DFT results

We ran MACE-MPA-0 (machine-learned potential) on GaAlPSb (Pmm2, No. 25) and found that its GH is 33.34 GPa, its Hill-averaged Young's modulus is 85.55 GPa, its νH is 0.283, its theoretical Vickers hardness (Hv, empirical model) is 5.034 GPa, its polycrystalline P-wave velocity is 5.139 km s⁻¹ and its polycrystalline shear wave velocity is 2.827 km s⁻¹.
We ran PBEsol on tetragonal dimolybdenum nitride (biaxially strained by -1% in the (001) plane) and found that its electronic density of states near the Fermi level (within about 0.2 eV) is 0.665 states/eV per atom, its elastic strain energy is 4.419 meV per atom and its mean in-plane stress (negative in compression) is -6.058 GPa.
We ran PET-OMAD-S (machine-learned potential) on ordered GeS0.25Se0.75 (P4/mmm, No. 123) and found that its bulk elastic modulus is 64 GPa.
We ran PBEsol on LaYFe2O6 (P4/mmm, No. 123) and found that its magnetization M is 0.57 μ_B/atom.
We ran r²SCAN on a 2D sheet of InS (indium monosulfide) (biaxial strain ε∥ = +1.5%) and found that its ionization energy is 6.57 eV.
When CdInAlO4 (R3m, No. 160) is calculated with SevenNet-l3i5 (machine-learned potential) (remark: without LO-TO splitting), the maximum zone-center phonon frequency (no LO-TO splitting) is 653 cm-1.
When calcite-type ferrous carbonate (biaxially strained by -1% in the (11-20) plane) is calculated with PBEsol, the calculated energy band gap is 0.00 eV.
When Li2InPb (Fm-3m) (+1% biaxial strain in the (001) plane) is calculated with PBE, the V/N is 21.6 Å³/atom.
When TiAl3-type VPt3 (uniaxially strained by -3% along [110], zero transverse strain) is calculated with PBEsol, the electronic density of states near the Fermi level (within about 0.2 eV) is 0.899 states/eV per atom, the average vF is 3.231 10⁵ m/s, the spin polarization near the Fermi level is 23.82 %, the largest local spin magnetic moment μ_spin is 0.467 μB and the uniaxial stress σ (positive in tension) is -17.36 GPa. Experiment gives unstrained VPt3 (phase not stated) an ordered moment of 1 μB (for V, 1.7 K, atomically ordered).
We ran PBE on cristobalite-type BPO4 (I-4) (-3% biaxial strain in the (001) plane) (remark: without LO-TO splitting) and found that its maximum zone-center phonon frequency (no LO-TO splitting) is 1080 cm-1.
We ran PET-OMAD-S+D3(BJ) (machine-learned potential) on ordered InSe0.875S0.125 (Pm, No. 6) and found that its bulk elastic modulus is 36 GPa.
When AuAlO2 (P4/mmm) is calculated with rVV10 (remark: doubtful: the average over energy may be far from the value at the Fermi level itself, and can even change the other way), the electronic density of states near the Fermi level (within about 0.2 eV) is 0.436 states/eV per atom.
We ran PBEsol on ordered MgS0.25Se0.75 (Cc, No. 9) and found that its configurational energy (Pm ordering taken as zero) is 0.351 meV per atom.
When ordered In0.5Ga0.5Sb (P3m1, No. 156) is calculated with r²SCAN+D3(BJ) (remark: without LO-TO splitting), the maximum zone-center phonon frequency (no LO-TO splitting) is 212 cm-1.
When Sr2HfZrO6 (P4/mmm, No. 123) is calculated with PBEsol, the E_f is -3.39 eV atom⁻¹.
We ran PET-MAD-S 1.6 (machine-learned potential) on bronze-phase titania (-0.75% axial strain in the [010] direction) and found that its elastic strain energy is 0.473 meV per atom and its uniaxial stress σ (positive in tension) is -1.712 GPa.